LAK gives H interstitial in a stack of monoclinic HfO<sub>2</sub>(010) between two TiN(001) electrodes with 7.5 more O per nm² (3.9 Å inside the electrode from interface 2, 9.4×10¹³ per cm²) (remark: one site in one model; only metastable here) a Bader charge of the H atom of 0.21 e.